Simulation summary

Compound; Case; Method; Remark; Electric quadrupole coupling constant C_Q of the O-17 nucleus [MHz]; Asymmetry parameter η of the electric field gradient tensor
amorphous InGaZnO4 with a low mass density of 4.75 g cm⁻³; "O atom (bonded to 2 In, 1 Ga and 1 Zn; 2.65 Å from the defect) at an O vacancy holding one H (charge -1; as H on metal; the missing O was bonded to 1 In, 1 Ga and 2 Zn; nearest metals Zn at 1.7 Å, Ga at 2.0 Å, Zn at 2.3 Å, In at 2.5 Å and Zn at 3.2 Å)"; r²SCAN; "such values missed their lab check; a learned potential made the glass; it may ionize in a larger cell; metals trap two of the electrons, and in HSE06 such forms are almost never as stable as charge +1"; 2.52; 0.23